Calculated properties

Ru in Fm3̄m, #225, equitriaxial tensile stress state; r2SCAN; elastic modulus under equal triaxial loading (3B = 3 × bulk modulus): 996 GPa